formula & symmetry & case & functional & remark & substitution energy [eV] \\
\hline
NaCrSe$_{2}$ & R$\bar{3}$m & Ca replacing Na, 1 in 7 & PBE & doubtful: it includes the strain energy of another functional's geometry & -0.98 \\
Al$_{4}$SbAs$_{3}$ & P$\bar{4}$3m & Se replacing Sb, 1 in 4 & r2SCAN+D3(BJ) & doubtful: it includes the strain energy of another functional's geometry & -0.45 \\
TiSn2Se6 & - & As substituting for Se (next to 3 Sn) in a sheet, 1 in 18 & PBE & - & 1.32 \\
ScCuSi & P$\bar{6}$2m & In replacing Si (next to 6 Cu and 3 Sc), 1 in 9 & LDA & doubtful: it includes the strain energy of another functional's geometry & 0.97 \\
rutile TiO$_{2}$ & - & F replacing O, under -1.2% of biaxial strain in the (001) plane, 1 in 16 & SevenNet-0+D3(BJ) (machine-learned potential) & - & -0.50 \\
WCuAl$_{4}$ & Cmme & Ni replacing Cu, 1 in 6 & PBE & doubtful: it includes the strain energy of another functional's geometry & -1.01 \\
InGa3As4 & Cm & Sn substituting for As (site 1 of 8), 1 in 24 & SevenNet-l3i5+D3(BJ) (machine-learned potential) & - & 0.93 \\
WMoS3Se & P3m1 & Cr substituting for Mo, 1 in 4 & r2SCAN+rVV10 & doubtful & 1.23 \\
zinc-blende CdTe & F$\bar{4}$3m & Cl replacing Te, 1 in 16 & PBE & - & 0.26 \\
ThNi$_{2}$B$_{2}$C & I4/mmm & Co replacing Ni, 1 in 10 & MACE-MPA-0 (machine-learned potential) & - & -0.01 \\
cubic pyrochlore Y$_{2}$Ge$_{2}$O$_{7}$ & - & Bi replacing Ge, 1 in 8 & r²SCAN & doubtful: it includes the strain energy of another functional's geometry & 4.11 \\
NbWSe$_{4}$ & P$\bar{6}$m2 & Sb replacing Se (next to 3 Nb), 1 in 16 & PBE+D3(BJ) & - & 1.66 \\